| Crystal | Space group | Case | Theory | Remark | Result |
|---|---|---|---|---|---|
| BaNi2P4 | I4/mmm | - | PBEsol | - | volume 17 Å³/atom |
| indium gallium aluminum telluride InGaAlTe₃ | No. 8 | - | rev-vdW-DF2 | - | formation energy -0.3 eV/atom |
| rhombohedral BiAlO₃ | No. 161 | Cd(Bi) defect, 1 in 8 | HSE06 | doubtful: a missing or small moment may come from starting with too little spin, or none | computed gap between filled and empty levels 0.000 eV |
| Ba-La-Co compound BaLa₂Co | No. 166 | (112̄0) surface plane, 6.0 Å film | vdW-DF2 | - | density of states within about 0.2 eV of the Fermi level 1.237 states/eV per atom |
| In₄GaNAs₄ | No. 82 | - | HSE06 | - | computed band gap 0.4 eV |
| HfFeIr₂CoNiGa₂ | No. 24 | - | MACE-MPA-0 (machine-learned potential) | - | transverse speed of sound in a polycrystal 2.201 km/s; elastic Debye temperature 305.6 K |
| Nb4N5 | I4/m | P substituting for N (5-fold site), 1 in 20 | WC | - | density of states within about 0.4 eV of the Fermi level 0.265 states/eV per atom |
| WRh3 | P63/mmc | Si substituting for Rh, 1 in 18 | r2SCAN | - | lattice constant a 5.460 Å; lattice constant c 4.351 Å; mean distance from the doped site to its 12 nearest neighbours 2.696 Å; change in volume per atom -0.144 % |
| Zr3AlC2 MAX phase | P63/mmc | La substituting for Zr (6-fold site), 1 in 24 | PBEsol | - | substitution energy 4.2 eV |
| cesium chloride CsCl₂ | No. 139 | neutral Arᵢ defect, 30-atom cell | r²SCAN+D4 | - | computed widest gap near the Fermi level 2.660 eV; computed gap between filled and empty levels 2.660 eV |
| La-Pt-Au compound La₄Pt₃Au | No. 25 | neutral V(La) defect (next to 7 Pt), 32-atom cell, from the pure elements | MACE-MPA-0 (machine-learned potential) | - | formation energy 2.8 eV |
| Pb₃SSe₂ | No. 11 | - | OFR2 | doubtful | mean electron effective mass 0.15 m_e |
| PdSn4 | C2/m | Au substituting for Pd, 1 in 6 | r2SCAN | - | density of states within about 0.4 eV of the Fermi level 0.422 states/eV per atom |
| ScPoBr | Pmmn | sheet, 2 layers | HSEsol | - | electron affinity 4.2 eV |
| NaAg2Cl3 | I4/mmm | (100) surface, 7.8 Å film | r2SCAN | - | surface energy 0.4 J/m2 |
| Sc-Ru-Co compound Sc₃Ru₂Co | No. 65 | (010) surface plane, 6.6 Å film | BEEF-vdW | - | work function 4.4 eV |
| InGa5Al2N8 | P-4m2 | Si substituting for N (next to 1 Al and 3 Ga), 1 in 16 | PET-OMat-S (machine-learned potential) | - | substitution energy 5.0 eV |
| cesium magnesium arsenide CsMg₄As₃ | No. 123 | neutral V(As) defect (8-fold site), 32-atom cell, from the pure elements | PBEsol | - | formation energy 3.6 eV |
| scandium gallium aluminum nitride Sc₃Ga₃Al₂N₈ | No. 35 | Cd(Al) defect (site 2 of 2), 1 in 4 | r2SCAN | - | lattice constant a 6.552 Å; lattice constant b 6.595 Å; lattice constant c 9.294 Å; mean distance from the doped site to its 4 nearest neighbours 2.215 Å; change in volume per atom 2.701 % |
| Ti-Mo-Ga compound Ti₃MoGa₂ | No. 123 | (110) surface plane, 11.3 Å film | r2SCAN | - | computed band gap 0.0 eV |
| La2Ir2Ni | Immm | (100) surface, 8.5 Å film | PBEsol | - | work function 2.9 eV |
| indium gallium nitride InGaN₂ | No. 160 | Se(N) defect (next to 1 Ga and 3 In), 1 in 14 | PBEsol | - | computed gap between filled and empty levels 0.000 eV |
| Mg-Pd-Al compound Mg₄PdAl | - | thin (100)-oriented layer, about 10 Å thick, with Cd for the outermost Mg | PBEsol | - | density of states within about 0.2 eV of the Fermi level 0.423 states/eV per atom |
| TaW4Ir5 | P4/mmm | (110) surface, 5.9 Å film | HSE06 | - | computed band gap 0.0 eV |